YAu2Al in Fm-3m; DFT-PBEsol; average DOS within approximately ±0.2 eV of the Fermi level: 0.417 states/eV per atom; elastic constant C11: 138.4 GPa; elastic constant C12: 102.5 GPa; elastic constant C44: -2.90 GPa
cubic ordered Cd0.75Hg0.25Se in Pm-3m; DFT-r2SCAN; average DOS within approximately ±0.2 eV of the Fermi level: 0.174 states/eV per atom
monoclinic HfSSe2TeTi in Pm; SCAN+rVV10 (remark: doubtful: the cell's symmetry or starting geometry may have kept it from a lower structure); average DOS within approximately ±0.2 eV of the Fermi level: 0.176 states/eV per atom
hexagonal O2SSbZr4 in P-6m2, keeping the Zr4C2SbS lattice; TM; average DOS within approximately ±0.2 eV of the Fermi level: 0.700 states/eV per atom
hexagonal Al3Co2W3 in P-62m, biaxial ε_∥ = -2.4%, (11-20) plane; SOGGA; average DOS within approximately ±0.2 eV of the Fermi level: 0.634 states/eV per atom; ΔE vs. the undeformed cell: 12.52 meV per atom; mean in-plane stress (negative in compression): -5.445 GPa
tetragonal Au2CuIn in P4/mmm; SCAN; average DOS within approximately ±0.2 eV of the Fermi level: 0.276 states/eV per atom; average band velocity magnitude at E_F: 12.14 10⁵ m/s
PtInPb in P4/nmm, on the lattice of PtAlIn; DFT-r2SCAN; average DOS within approximately ±0.2 eV of the Fermi level: 0.291 states/eV per atom
tetragonal Cr2Ni3 in I4/mmm; DFT-PBEsol; average DOS within approximately ±0.2 eV of the Fermi level: 1.255 states/eV per atom
orthorhombic Co3Fe5 in Pmm2; DFT-PBEsol (remark: doubtful: it relaxed to a cell whose proportions differ from the given one's by over 8%); average DOS within approximately ±0.2 eV of the Fermi level: 1.256 states/eV per atom; spin polarisation near the Fermi level: 13.89 %; maximum local spin moment: 1.309 Bohr magnetons
tetragonal AlGe2Pt7 in I4/mmm; r²SCAN+rVV10; average DOS within approximately ±0.2 eV of the Fermi level: 0.417 states/eV per atom
orthorhombic La3MgO in Pmmm; DFT-HSE06; average DOS within approximately ±0.2 eV of the Fermi level: 0.708 states/eV per atom; G_Hill: 26.97 GPa; VRH-averaged elastic modulus E: 67.86 GPa; polycrystalline Poisson's ratio ν (Hill average): 0.258; polycrystalline P-wave velocity: 3.879 km s⁻¹; transverse elastic wave velocity in the polycrystal: 2.216 km s⁻¹
tetragonal AlTa4W5 in P4/mmm, biaxial ε_∥ = +1.2%, (100) plane; DFT-HSE06; average DOS within approximately ±0.2 eV of the Fermi level: 0.579 states/eV per atom; ΔE vs. the undeformed cell: 4.884 meV per atom; mean in-plane stress (negative in compression): 3.721 GPa